Compound, Theory, Remark, Result, lab value
InAs (100)/La4O4Se3 (100) interface, r2SCAN+rVV10 with HSE06 band edges, -, VBM of InAs relative to La4O4Se3 1.40 eV; CBM of InAs relative to La4O4Se3 -0.533 eV, -
LaYO3 (110)/InGaO3 (0001) interface, r2SCAN+rVV10 with HSE06 band edges, -, VBM of LaYO3 relative to InGaO3 0.636 eV; CBM of LaYO3 relative to InGaO3 3.69 eV, -
Na3OCl (100)/SrS (100) interface, r2SCAN+rVV10 with HSE06 band edges, -, VBM of Na3OCl relative to SrS -0.310 eV; CBM of Na3OCl relative to SrS -0.0648 eV, -
InI (001)/CdAs2 (100) interface, r2SCAN+rVV10 with HSE06 band edges, -, VBM of InI relative to CdAs2 0.0121 eV; CBM of InI relative to CdAs2 0.519 eV, -
K2S (110)/rhombohedral Al2O3 (01-12) interface, r2SCAN+rVV10 with HSE06 band edges, -, VBM of K2S relative to Al2O3 1.88 eV; CBM of K2S relative to Al2O3 -2.96 eV, -
cubic ZnS (110)/Cu3VS4 (110) interface, r2SCAN+rVV10 with HSE06 band edges, -, VBM of ZnS relative to Cu3VS4 -1.08 eV; CBM of ZnS relative to Cu3VS4 0.318 eV, -
TlCl (110)/hexagonal MoTe2 (0001) interface, r2SCAN+rVV10 with HSE06 band edges, -, VBM of TlCl relative to MoTe2 -0.764 eV; CBM of TlCl relative to MoTe2 0.293 eV, -
BaO (100)/LiF (100) interface, r2SCAN+rVV10 with HSE06 band edges, -, VBM of BaO relative to LiF 4.08 eV; CBM of BaO relative to LiF -4.54 eV, -
CaCd2P2 (10-11)/ScAlN2 (110) [wurtzite (10-10)] interface, r2SCAN+rVV10 with HSE06 band edges, -, VBM of CaCd2P2 relative to ScAlN2 1.60 eV; CBM of CaCd2P2 relative to ScAlN2 -0.993 eV, -
Fd-3m La2Hf2O7(110) on R3c LiTaO3(11-20), r2SCAN+rVV10 with HSE06 band edges, -, VBM of La2Hf2O7 relative to LiTaO3 1.57 eV; CBM of La2Hf2O7 relative to LiTaO3 2.23 eV, -
"SnO (001)/c-BN (100) interface, fit 2", r2SCAN+rVV10 with HSE06 band edges, -, VBM of SnO relative to BN 3.36 eV; CBM of SnO relative to BN -2.19 eV, -
PbClF (001)/Ca4Sb2O (001) interface, r2SCAN+rVV10 with HSE06 band edges, -, VBM of PbClF relative to Ca4Sb2O -3.53 eV; CBM of PbClF relative to Ca4Sb2O -0.612 eV, -
P-4m2 AlInAs2(100) [zincblende (110)] on Pm-3m BaZrO3(110), r2SCAN+rVV10 with HSE06 band edges, -, VBM of AlInAs2 relative to BaZrO3 3.47 eV; CBM of AlInAs2 relative to BaZrO3 0.193 eV, -
NaErS2 (0001)/CaF2 (111) interface, r2SCAN+rVV10 with HSE06 band edges, 4f levels left out, VBM of NaErS2 relative to CaF2 5.30 eV; CBM of NaErS2 relative to CaF2 -1.06 eV, -
GaSb (111)A/SrCaSn (001) interface, r2SCAN+rVV10 with HSE06 band edges, -, VBM of GaSb relative to SrCaSn -0.0900 eV; CBM of GaSb relative to SrCaSn -0.0949 eV, -
GaAs (110)/CuBr (110) interface, r2SCAN+rVV10 with HSE06 band edges, -, VBM of GaAs relative to CuBr 0.617 eV; CBM of GaAs relative to CuBr -0.264 eV, "the interface of GaAs with CuBr: valence band offset 0.85 eV (in size, photoemission), conduction band offset 0.74 eV (CuBr's edge is the higher, photoemission)"
KBr (100)/YF3 (010) interface, r2SCAN+rVV10 with HSE06 band edges, -, VBM of KBr relative to YF3 3.96 eV; CBM of KBr relative to YF3 -0.839 eV, -
Cmc21 BaZnF4(110) on Pnma GeSe(100), r2SCAN+rVV10 with HSE06 band edges, -, VBM of BaZnF4 relative to GeSe -3.67 eV; CBM of BaZnF4 relative to GeSe 2.16 eV, -
hexagonal Si3N4 (10-10)/GaAs (110) interface, r2SCAN+rVV10 with HSE06 band edges, -, VBM of Si3N4 relative to GaAs -1.22 eV; CBM of Si3N4 relative to GaAs 3.26 eV, -
P-4m2 AlInAs2(100) [zincblende (110)] on Cc Cu2SiS3(010), r2SCAN+rVV10 with HSE06 band edges, -, VBM of AlInAs2 relative to Cu2SiS3 0.188 eV; CBM of AlInAs2 relative to Cu2SiS3 -0.920 eV, -
GaSb (110)/ZrSiO4 (100) interface, r2SCAN+rVV10 with HSE06 band edges, -, VBM of GaSb relative to ZrSiO4 4.62 eV; CBM of GaSb relative to ZrSiO4 -1.25 eV, -
"Tl2O (0001)/BaAl2O4 (0001) interface, fit 2", r2SCAN+rVV10 with HSE06 band edges, -, VBM of Tl2O relative to BaAl2O4 1.69 eV; CBM of Tl2O relative to BaAl2O4 -2.99 eV, -
Pnma Sr2Si(001) on Fm-3m KH(100), r2SCAN+rVV10 with HSE06 band edges, -, VBM of Sr2Si relative to KH 3.57 eV; CBM of Sr2Si relative to KH -0.147 eV, -
Ta3N5 (110)/InN (10-10) interface, r2SCAN+rVV10 with HSE06 band edges, -, VBM of Ta3N5 relative to InN 0.364 eV; CBM of Ta3N5 relative to InN 1.91 eV, -
rhombohedral Ga2O3 (0001)/Bi2GeTe4 (0001) interface, r2SCAN+rVV10 with HSE06 band edges, -, VBM of Ga2O3 relative to Bi2GeTe4 -2.16 eV; CBM of Ga2O3 relative to Bi2GeTe4 2.13 eV, -
I4/mmm Ca4P2O(001) on P42/mnm SnO2(100), r2SCAN+rVV10 with HSE06 band edges, -, VBM of Ca4P2O relative to SnO2 3.25 eV; CBM of Ca4P2O relative to SnO2 2.43 eV, -
cubic ZrO2 (110)/TiPtSn (110) interface, r2SCAN+rVV10 with HSE06 band edges, -, VBM of ZrO2 relative to TiPtSn -3.48 eV; CBM of ZrO2 relative to TiPtSn 0.311 eV, -
c-BN (100)/BaO (100) interface, r2SCAN+rVV10 with HSE06 band edges, -, VBM of BN relative to BaO 1.09 eV; CBM of BN relative to BaO 3.66 eV, -
I-42d AgAlSe2(101) on I4/mmm Ba2ZnN2(110), r2SCAN+rVV10 with HSE06 band edges, -, VBM of AgAlSe2 relative to Ba2ZnN2 -0.326 eV; CBM of AgAlSe2 relative to Ba2ZnN2 0.802 eV, -
HfS3 (001)/AgGaTe2 (110) interface, r2SCAN+rVV10 with HSE06 band edges, -, VBM of HfS3 relative to AgGaTe2 -1.36 eV; CBM of HfS3 relative to AgGaTe2 -0.480 eV, -
Fm-3m SrSe(100) on I4/mcm SrS2(001), r2SCAN+rVV10 with HSE06 band edges, -, VBM of SrSe relative to SrS2 1.35 eV; CBM of SrSe relative to SrS2 1.92 eV, -
Pm-3m CsPbBr3(100) on P4mm BaTiO3(100), r2SCAN+rVV10 with HSE06 band edges, -, VBM of CsPbBr3 relative to BaTiO3 3.02 eV; CBM of CsPbBr3 relative to BaTiO3 0.761 eV, -